Calculated properties

Ga3V8Mo4S24 [P1] by r2SCAN meta-GGA => saturation magnetization 0.12 T
NiIr6Ga5 [Immm] by r2SCAN meta-GGA => saturation magnetization 0.12 T, spin polarisation at the Fermi level -44 %
Cu3Cr2O8 [P-1] by r2SCAN+U => saturation magnetization 0.076 T
Mn5Se8 [P-3m1] by r2SCAN meta-GGA => saturation magnetization 0.79 T, spin polarisation at the Fermi level 99 %